Calculated properties

We ran DFT-PBE on YSbGa4Al2N8 in I-4m2 and found that its average volume per atom is 13.1 Å³ per atom.